Calculated properties

According to DFT-PBEsol, Ti2CoZn [P4/mmm, tetragonal] has a B_0 of 155 GPa.
At the PET-OMAD-S (machine-learned potential) level, Zr4HfC4 [I4/m, tetragonal] shows a B_0 of 174 GPa.
At the SevenNet-0 (machine-learned potential) level, La2Zr2S7 [Fd-3m, cubic] shows a B_0 of 74 GPa.
At the MACE-MPA-0 (machine-learned potential) level, In2BiSe [R-3m, rhombohedral] shows a B_0 of 38 GPa.
At the DFT-PBEsol level, FeNi3 [I4/mmm, tetragonal] shows a B_0 of 224 GPa.
At the PET-MAD-S 1.6 (machine-learned potential) level, ordered Ca0.8Sr0.2Te [R-3m, rhombohedral] shows a B_0 of 40 GPa.
According to PET-OMAD-S (machine-learned potential), ZnPb4S3Se2 [I4/mmm, tetragonal] has a B_0 of 37 GPa.
At the PET-OMat-S (machine-learned potential) level, TiWNiAl5 [P2, monoclinic] shows a B_0 of 132 GPa.
At the DFT (r2SCAN) level, Au2GaSb2 [Cmc21, orthorhombic] shows a B_0 of 67 GPa.
At the PET-OMat-S (machine-learned potential) level, CsRbPdSi2 [P3m1] shows a B_0 of 19 GPa.
At the DFT-PBEsol level, Pb2ZrO2Se2 [I4/mmm, tetragonal] shows a B_0 of 90 GPa.
At the PET-OMat-S (machine-learned potential) level, PdAu5Ni4 [Cmmm, orthorhombic] shows a B_0 of 158 GPa.
At the PET-OMat-S (machine-learned potential) level, CaV2Se4 [C2/m] shows a B_0 of 53 GPa.
According to SevenNet-0 (machine-learned potential), BAl2N2As [P3m1, trigonal] has a B_0 of 158 GPa.
At the DFT-PBEsol level, Sr4Cd5La [P4/mmm] shows a B_0 of 32 GPa.
According to SevenNet-0 (machine-learned potential), Cr7Sn [I4/mmm, tetragonal] (remark: doubtful: it relaxed to a cell whose proportions differ from the given one's by over 8%) has a B_0 of 183 GPa.
According to PET-OMat-S (machine-learned potential), Mn3Se4 [Fd-3m, cubic] has a B_0 of 64 GPa.
At the DFT-PBEsol level, Cs2NiBr5 [P4/mmm, tetragonal] shows a B_0 of 12 GPa.
At the PET-OMAD-S (machine-learned potential) level, AlIn3Ga4As6Sb2 [Pm] shows a B_0 of 55 GPa.
According to PET-OMat-S (machine-learned potential), Au5AsS4 [P-1, triclinic] (remark: doubtful: it relaxed to a cell whose proportions differ from the given one's by over 8%) has a B_0 of 39 GPa.
At the DFT (LDA) level, TiNiPb [F-43m, cubic] (on the lattice of TiPtPb) shows a B_0 of 63 GPa.
At the PET-OMat-S+D3(BJ) (machine-learned potential) level, BiAsSe2Te [R-3m, rhombohedral] shows a B_0 of 36 GPa.
According to EAM (force field), PtCu15 [P-6m2, hexagonal] has a B_0 of 121 GPa.
At the HSE12 level, Ca2In [P-62m] shows a B_0 of 29 GPa.